First-principles data

H-covered InN(000-1), reaction GaCl(g) + H* → GaHCl* (insertion in a surface bond) at a surface N atom, H on three top atoms in four, 1.30 nm² cell | r2SCAN+rVV10 | zero-point energy correction to the activation energy from the adsorbed state -0.17 eV | ZPE correction to the transition state energy, referenced to the separated reactants -0.14 eV | ZPE(adsorbed state before reaction) − ZPE(separated reactants) 0.02 eV | zero-point energy correction to the reaction energy from the separated reactants to the product -0.08 eV
(0001) face of beta-Si3N4 carrying 6.0 NH2 and 6.0 NH groups per square nanometer, etch step (*N)2(*NH)SnF + HF(g) + H2O(g) → (*N)2SnF2···*NH2 + H2O(g) (HF adding across the Sn-N back bond (to *NH), with H2O as the proton's relay; Sn in place of the reacting Si atom), 1.50 nm² cell | r2SCAN+rVV10 | ZPE correction to the activation energy from the adsorbed state -0.10 eV | vibrational zero-point term in the energy of co-adsorption of both unreacted molecules 0.17 eV
α-cristobalite SiO2(101) surface with 4.9 single silanol groups/nm², reaction O-Pd(acac)* + N2H4 → O-Pd(NHNH2)* + Hacac (co-reactant's ligand exchange; following O-H* + Pd(acac)2 → O-Pd(acac)* + Hacac; the grafted Pd is bonded to one O and one OH of the surface), 1.63 nm² cell | r2SCAN+rVV10 | zero-point energy correction to the activation barrier from the adsorbed state -0.10 eV | ZPE correction to the TS energy (relative to separated reactants) 0.03 eV | ΔZPVE from isolated reactants to isolated products 0.02 eV
clean GaAs(110), reaction H2O(g) → OH* + H* (dissociative adsorption; OH goes to the Ga atom and H to the As atom) at two bonded surface atoms (bare Ga and bare As), 1.35 nm² cell | r2SCAN+rVV10 | zero-point energy correction to the activation energy from the adsorbed state -0.19 eV | ZPE correction to the transition state energy, referenced to the separated reactants -0.09 eV | ZPE(adsorbed state before reaction) − ZPE(separated reactants) 0.10 eV | zero-point energy correction to the reaction energy from the separated reactants to the product -0.03 eV
germanium (100) surface in the 2×1 reconstruction with one hydrogen atom at each end of every dimer, etch step (*Ge)2Ge(OH)2 + H2O(g) + NH3(g) → (*Ge)Ge(OH)3 + *GeH + NH3(g) (H2O breaking the Ge-Ge back bond, with NH3 as the proton's relay; once the site has reacted with 1 H2O), 1.28 nm² cell | r2SCAN+rVV10 (remark: the saddle covers only a later part of the step) | ZPE correction to the activation energy from the adsorbed state -0.16 eV | zero-point energy correction to the TS energy with respect to the isolated reactants 0.03 eV
otherwise bare GaN(10-10) surface with one Sc in the nearest same-type top site not bonded to the site, reaction NH3(g) + CH3* → NH2* + CH4(g) (exchange with a surface group; the molecule's H atom bonds to the surface group's C atom, and the rest of the molecule stays on the surface) at a surface Ga atom, a neighbouring N bears H, 1.32 nm² cell | r2SCAN+rVV10 | zero-point energy correction to the activation energy from the adsorbed state -0.03 eV | ZPE correction to the transition state energy, referenced to the separated reactants 0.10 eV | ZPE(adsorbed state before reaction) − ZPE(separated reactants) 0.12 eV | difference in zero-point energy between the separated products and the separated reactants (products minus reactants) 0.04 eV
silicon (100) surface in the 2×1 reconstruction with one chlorine atom at each end of every dimer, etch step Cl2(g) → Cl (held as an anion, near the surface but with no covalent bond to it) + Cl (on the site's own Si and its neighbour Ge), with the surface's Si-Ge parted (the first reaction of Cl2 near the Si-Ge back bond of (*Ge)2(*GeCl)SiCl; Ge in place of three of the site's Si neighbours), 1.18 nm² cell | r2SCAN+rVV10 | ZPE correction to the activation energy from the adsorbed state -0.01 eV | zero-point energy correction to the TS energy with respect to the isolated reactants 0.00 eV | ΔE_ZPE of adsorption into the pre-reaction state 0.01 eV | ZPE correction to the reaction energy (separated reactants → product) 0.03 eV
F-covered bixbyite In2O3(111) with 3.4 F atoms per nm², ligand transfer F* + SiHCl(CH3)2 → Cl* + SiHF(CH3)2, which hands Cl to a top In atom (originally bonded to 3 O and 3 F), 1.78 nm² cell | r2SCAN+rVV10 (remark: the reagent may bind far more strongly at the surface's O) | zero-point correction to the activation barrier from the adsorbed state 0.00 eV | ZPE correction to E_ads before reaction 0.03 eV
unpassivated clean InP(110) surface, reaction Mg(C5H5)2(g) → MgC5H5* + C5H5* (dissociative adsorption; MgC5H5 goes to the In atom and C5H5 to the P atom) at two top atoms that face each other across a trough (bare In and bare P), 1.47 nm² cell | r2SCAN+rVV10 | zero-point-energy correction to E_a (intermediate as reference) -0.02 eV | ZPE correction to the transition state energy, referenced to the separated reactants -0.02 eV | ZPE(adsorbed state before reaction) − ZPE(separated reactants) 0.00 eV | zero-point energy correction to the reaction energy from the separated reactants to the product 0.00 eV
unpassivated clean InSb(110) surface, reaction CBr4(g) → CBr3* + Br* (dissociative adsorption; CBr3 goes to the Sb atom and Br to the In atom) at two bonded surface atoms (bare In and bare Sb), 1.80 nm² cell | r2SCAN+rVV10 (remark: its electronic state is in doubt) | zero-point-energy correction to E_a (intermediate as reference) 0.03 eV | ZPE correction to the transition state energy, referenced to the separated reactants -0.02 eV
bare wurtzite ZnO(10-10), reaction AlMe2* → AlMe* + Me* (further dissociation; following AlMe3 → AlMe2* + Me*; the grafted Al is bonded to two O and one Zn of the surface), 1.34 nm² cell | r2SCAN+rVV10 | zero-point energy difference between transition state and initial state -0.02 eV | ZPE contribution to the reaction energy ΔE 0.00 eV
bare WC(0001), ending in W, etch step CF4(g) → CF3 (on 3 W) + F (on 1 W) (CF4 breaking its C-F bond), 0.88 nm² cell | r2SCAN+rVV10 | zero-point correction to the activation barrier from the adsorbed state -0.09 eV | ZPE correction to the transition-state energy (vs. separated reactants) -0.08 eV | ZPE correction to E_ads before reaction 0.01 eV | zero-point energy correction to the reaction energy, from separated reactants to product -0.08 eV